| compound | system | method | remark | result |
|---|---|---|---|---|
| alpha-cristobalite SiO2(101) with 4.9 surface Si-H sites/nm² | reaction BuSH → SBu* + H* (by S-H scission, opening one of the surface's Si-O bonds; BuSH = butanethiol), 1.63 nm² cell | r2SCAN+rVV10 | this method missed its lab check on barriers | reaction barrier from the adsorbed state 1.74 eV; ΔE‡ relative to the separated reactants 1.32 eV |
| BCl2/Mo(110) | - | rev-vdW-DF2 | some starts fell apart, so it may be short-lived | shortest Cl-Mo distance (adsorbate Cl, surface Mo) 2.58 Å; shortest B-Mo distance (adsorbate B, surface Mo) 2.21 Å; longest Cl-B bond length in the adsorbate 1.94 Å |
| the gas-phase reaction YCp3(NHMe2) → YCp3 + HNMe2 | - | PBE0-D3(BJ) | - | reactant Y-N distance to the leaving group 2.594 Å; Wiberg-Mayer bond order to the leaving group (total) 0.32; relaxed force constant of the bond that breaks 53 N/m; total Bader charge of the departing ligand in the reactant complex 0.04 e; vertical electronic dissociation energy (unrelaxed fragments) 105 kJ mol⁻¹ |
| amorphous InGaZnO4 (cooled at 3 K/ps) | O atom (bonded to 2 In, 1 Ga and 1 Zn; 3.72 Å from the defect) at interstitial H (charge -1; as H on metal; nearest metals Zn at 1.6 Å, Zn at 1.8 Å, Ga at 3.0 Å, Zn at 3.4 Å and Zn at 3.4 Å) | r²SCAN | such values missed their lab check; a learned potential made the glass; usually not the lowest form at this charge; includes a lasting rearrangement of the glass; the sign means little, as η is near 1 | ¹⁷O C_Q 3.12 MHz; quadrupole asymmetry parameter η 0.96 |
| (2×1) Si(001) with H termination everywhere else | band of the umbrella of GeH3 bonded to Si (2 modes per cell) at the reacting site after the step Ge2H6(g) → GeH3* + GeH3* (at the two atoms of one dimer (bare Si and bare Si)), 2.4 nm² cell | PBEsol | not checked against measurements; the product may have lower forms; rough, from few k-points | absolute IR intensity A per cell (E ∥ surface, both directions summed) 240 km/mol |
| InP (F-43m) with S on 3.7% of the P sites (7.3×10²⁰ cm⁻³) | periodic array of neutral dopants, at the undoped r2SCAN+rVV10 lattice, no spin-orbit coupling | TASK on r2SCAN geometries | not checked against measurements | ΔE_VBM (doped minus undoped, host cores aligned) -0.069 eV; unfolded weight at the valence band edge Ev 97 %; sulfur character of the valence band edge 1.1 %; doping-induced conduction band edge shift (aligned at the host cores) -0.181 eV; Bloch spectral weight of the CB edge 86 %; proportion of the CBM wavefunction residing on S 4.4 % |
| (110) facet of polar orthorhombic HfO2 (space group Pca21) | polar axis c, with water at a chemical potential of -1.0 eV from a free molecule's energy at 0 K, lowest termination found | r2SCAN+rVV10 | this method missed its lab check | surface energy 1.00 J/m² |
| gas-phase reaction Cu(dmap) + H2O → Cu(OH) + Hdmap | dmap: 1-dimethylamino-2-propoxo | PBE0-D3(BJ) | - | transition-state imaginary wavenumber (magnitude) 73 cm-1; interatomic distance between oxygen and hydrogen in the transition state, for the bond that breaks 1.044 Å; interatomic distance between copper and oxygen in the transition state, for the bond that breaks 2.150 Å; O-H distance of the forming bond at the TS 1.502 Å; Cu-O distance of the forming bond at the TS 1.978 Å |